According to r2SCAN+rVV10, a 2-atom Ir cluster on α-cristobalite SiO2(101) with 4.9 Cl per nm² (lowest heaped or upright form) has a shortest Ir-Ir distance within the cluster of 2.21 Å, a shortest distance to a surface O atom of 2.37 Å, a net Bader charge on the cluster of -0.01 e, a net Hirshfeld spin moment on the cluster of 3.8 μB and an adhesion energy against the free cluster frozen in this shape (positive if bound) of 0.80 eV.